DFT results

- orthorhombic Ti$_{6}$Mn$_{3}$TlSn$_{2}$ in No. 65: hybrid DFT (HSE06) DOS near E$_{F}$ (about ±0.4 eV) 0.499 states/eV per atom
- YAlN2 in P3m1, -1.5% biaxial strain in the (10-10) plane: DFT (PBEsol) (remark: without LO-TO splitting) top zone-centre optical mode 715 cm-1
- spinel zinc orthostannate in No. 227: hybrid DFT (HSE06) computed lowest direct band-gap energy E$_{dir}$ 2.380 eV
- tetragonal HfThCl$_{8}$ in No. 119: PET-MAD-S 1.6 (machine-learned potential) min. optical phonon freq. at Γ (imag. as negative) 34.53 cm-1
- Sb4Se4TeS in P2/m: r2SCAN+rVV10 energy relative to the composition-weighted average of Sb$_{2}$Se$_{2}$Te and Sb$_{2}$Se$_{2}$S in their R$\bar{3}$m forms 19.23 meV atom⁻¹
- Cd4SSeTe2 in Pmm2: DFT (r2SCAN) volume per atom 24.9 Å^3/atom
- orthorhombic MgZnO$_{2}$ in No. 59, +1% biaxial strain in the (100) plane: optB88-vdW volume per atom 10.0 Å^3/atom
- tetragonal Ti$_{2}$Zr$_{2}$GeSi in No. 99: HISS volume per atom 18.0 Å^3/atom